- tetragonal Mn-Ni compound Mn3Ni2 (space group No. 123): GGA-PBEsol (remark: doubtful) polycrystalline transverse sound velocity 2.749 km/s, elastic-constant Debye temperature T_D 406.2 K
- orthorhombic Mg3Hf2TiIr3Al3 (space group No. 44): r²SCAN mass per unit volume 9.894 g/cm^3, mean nearest-neighbour distance 2.697 Å, cell parameter a 4.477 Å, lattice parameter b 13.42 Å, cell parameter along the c axis 6.341 Å, average distance from Ti to its 8 nearest neighbors 2.681 Å
- orthorhombic Mo-Pt-Ir compound Mo4Pt3Ir (space group No. 35): r²SCAN density of states within about 0.2 eV of the Fermi energy 0.508 states/eV per atom
- orthorhombic iridium germanide (IrGe2) (space group No. 58): r²SCAN lowest zone-center optical phonon frequency (negative if imaginary) 65.39 cm⁻¹
- tetragonal Y-Ag-Ga compound Y2AgGa (space group No. 123): GGA-PBEsol elastic stiffness constant C13 61.17 GPa, elastic stiffness constant C33 108.0 GPa, elastic stiffness constant C44 44.10 GPa, direction-averaged Drude plasma frequency 3.632 eV, Drude plasma frequency for light polarized in the basal plane 3.636 eV, ħω_p,c 3.626 eV
- orthorhombic Ru-Ga compound RuGa2 (space group No. 70): PET-OMAD-S (machine-learned potential) mean atomic volume 13.8 A^3/atom
- tetragonal Pt-Ni-Co-Al compound PtNiCoAl3 (space group No. 99): GGA-PBEsol bulk modulus B_0 190 GPa
- hexagonal Ga5C3N (space group No. 186): GGA-PBEsol (remark: doubtful) electron effective mass 0.14 m₀
- BSeCl (space group Amm2): HISS calculated minimum direct band gap 3.333 eV
- monoclinic MgHfSiO5 (space group No. 9): r²SCAN (remark: without LO-TO splitting) highest-frequency Γ mode without LO–TO splitting 997 cm⁻¹
- cubic Ba-Mg-Ag-Bi compound BaMgAgBi (space group No. 216): MACE-MPA-0 (machine-learned potential) mean atomic volume 30.2 A^3/atom
- ZnGeN2 (space group R-3m), -1% biaxial strain in the (10-10) plane: GGA-PBEsol total energy per atom referenced to zero strain 3.243 meV per atom, avg. in-plane stress (+ = tension) -4.822 GPa
- Ta4Al3GaB4 (space group Cm): r²SCAN mean atomic volume 12.4 A^3/atom
- triclinic Au2Tl2I3Br5 (space group No. 1), (001) in-plane biaxial strain of -1.5%: HSE calculated minimum direct band gap 1.210 eV
- monoclinic indium aluminum gallium oxide (InAl2GaO6) (space group No. 8): r²SCAN orientationally averaged effective hole mass (harmonic average) 2.766 m₀, highest zone-center phonon frequency of the computed cell 772.3 cm⁻¹, energy of mixing ΔE_mix (reference states: InAl3O6 and InGa3O6, both in space group Cm) 8.313 meV per atom
- trigonal Ca-Sc-Au-Ga compound CaScAu2Ga2 (space group No. 164), with the lattice vectors of SrScAu2Ga2: PET-OMAD-S (machine-learned potential) (remark: without LO-TO splitting) highest-frequency Γ mode without LO–TO splitting 206 cm⁻¹
- NaIrSe2 (space group R3m): GGA-PBEsol (remark: doubtful) static dielectric constant ε_0 16.4
- monoclinic Ba2BiSbO5 (space group No. 4): vdW-DF3-opt1 orientationally averaged effective hole mass (harmonic average) 1.872 m₀
- tetragonal V-Ir-Al compound VIr3Al2 (space group No. 123): r²SCAN+D3(BJ)-ATM calculated E_gap 0.00 eV
- rhombohedral barium lanthanum niobium oxide (Ba2LaNbO6) (space group No. 148), (0001) in-plane biaxial strain of -1.6%: HISS+SOC calculated E_gap 5.46 eV
- hexagonal lead tantalum oxide (Pb4Ta2O9) (space group No. 176): MACE-MPA-0 (machine-learned potential) mean atomic volume 16.9 A^3/atom
- trigonal calcium magnesium antimonide (CaMg2Sb2) (space group No. 164): DFT-LDA (remark: without LO-TO splitting) highest-frequency Γ mode without LO–TO splitting 249 cm⁻¹
- tetragonal Re-Pd compound RePd8 (space group No. 139): r²SCAN+rVV10 density of states within about 0.2 eV of the Fermi energy 0.925 states/eV per atom
- rhombohedral gallium carbide (Ga4C3) (space group No. 166), under biaxial strain of +1.6% in the (0001) plane, other dimensions fixed: PET-OMat-S (machine-learned potential) total energy per atom referenced to zero strain 7.166 meV per atom, avg. in-plane stress (+ = tension) 5.400 GPa
- orthorhombic W2CSi (space group No. 31): GGA-PBEsol (remark: without LO-TO splitting) highest-frequency Γ mode without LO–TO splitting 745 cm⁻¹
- AgCu5 (space group P-62m): HSE calculated E_gap 0.00 eV
- rhombohedral ordered Ba0.5Ca0.5F (space group No. 166): SCAN E_f -3.14 eV atom⁻¹
- CaLi2 (space group Fd-3m): HSE12s calculated E_gap 0.00 eV
- monoclinic In2AlP2As (space group No. 8), at 2 GPa: HSE (remark: without LO-TO splitting) highest-frequency Γ mode without LO–TO splitting 424 cm⁻¹
- SiZrCN (space group R3m): r²SCAN E_f -0.49 eV atom⁻¹
- cubic Hf-W-In compound HfWIn4 (space group No. 216): GGA-PBEsol mean atomic volume 20.5 A^3/atom
- trigonal InGa5P3Sb3 (space group No. 156), under biaxial strain of -3% in the (11-20) plane, other dimensions fixed: GGA-PBEsol total energy per atom referenced to zero strain 20.41 meV per atom, avg. in-plane stress (+ = tension) -4.667 GPa